Simulation summary

[HSE06 ΔSCF on r2SCAN+rVV10 geometries] bare (001) surface of monoclinic HfO₂, C atom (in C3H9Si; bonded to 3 H and Si; one of 3 alike) of reacted SiMe3(NHSiMe3) (split into C3H10NSi (on Hf) and C3H9Si (on O)), coverage 0.95 per nm² (remark: not checked against measurements; the surface is metastable, as it has a lower form; other products may be lower): core-level C 1s binding-energy shift (relative to C bonded to 3 H and Si in gaseous SiMe3(NHSiMe3)) = -0.04 eV
[PBEsol ΔSCF on HSE06 geometries] 4H-SiC/SiO₂ heterostructure formed on the polar faces, C atom (bonded to 2 H at 1.08 to 1.10 Å and 2 Si at 1.95 to 1.98 Å; bonded to the added H; 0.7 Å into the amorphous SiO2 from the interface at the Si face (0001) of 4H-SiC) at interstitial H (charge +1; 1.1 Å into the amorphous SiO2 from the interface at the Si face (0001) of 4H-SiC) in a stack (remark: atoms' shifts narrowly missed their lab check; one small model of the interface): C 1s binding energy shift with respect to the same atom without the defect = 0.44 eV, C 1s ΔBE, initial-state part (with defect minus without, same atom) = -0.05 eV, core-hole screening contribution to the C 1s shift with respect to the same atom in the absence of the defect = 0.49 eV